compound & theory & remark & result \\
\hline
Zn (0001)–rhombohedral perovskite-type LaAlO3 (10−14) interface & r2SCAN+rVV10 with HSE06 band edges & - & electron barrier 1.13 eV \\
MoIr on Ge (110) & r2SCAN with HSE06 band edges & this method failed its lab check & electron barrier 0.47 eV; hole barrier 0.18 eV \\
Ni (001)–scheelite-type CaWO4 (001) interface & r2SCAN+rVV10 & - & spacing 1.64 Å \\
cubic La2Zr2O7 (110) deposited on hexagonal Ti (0001) & r2SCAN+rVV10 & an idealized interface; this method failed its lab check & inverse interface capacitance with frozen ions -1.0 m²/F; added equivalent oxide thickness with frozen ions -0.4 Å \\